Simulation summary

compound	space group	case	theory	mean atomic volume [Å3/atom]
In3Al2NSb4	R3m	-	r2SCAN	29
TaRu5Si4	P4/mmm	P = 4 GPa	PET-MAD-S 1.6 (machine-learned potential)	13